## ordered Hf0.5Zr0.5O2 (Pmmn), +0.75% biaxial strain in the (001) plane
PBEsol results
remark: doubtful
harmonic mean of the directional hole effective masses: 1.519 mₑ

## Li2TaNbO6 (R-3)
r2SCAN results
remark: doubtful
harmonic mean of the directional hole effective masses: 1.832 mₑ

## NaBiTi2O6 (NBT) (P4/mmm)
r2SCAN results
remark: doubtful
harmonic mean of the directional hole effective masses: 1.461 mₑ

## beta-trisilicon tetranitride, +1.5% shear strain between [11-20] and [1-100]
GFN1-xTB (tight binding) results
harmonic mean of the directional hole effective masses: 1.702 mₑ
strain energy: 0.639 meV/atom
τ: 1.203 GPa

## PdZnP4 (Pc), -3% uniaxial strain along [001], other dimensions held
PBE results
harmonic mean of the directional hole effective masses: 0.551 mₑ

## InGa2AlS6 (R3)
LDA results
harmonic mean of the directional hole effective masses: 0.602 mₑ

## HfGeSi2O8 (P3m1)
PBEsol results
harmonic mean of the directional hole effective masses: 1.742 mₑ

## marcasite-type ruthenium diphosphide, +2% uniaxial strain along [100]
r2SCAN results
harmonic mean of the directional hole effective masses: 0.263 mₑ
strain energy: 6.183 meV/atom
uniaxial stress (tension positive): 6.868 GPa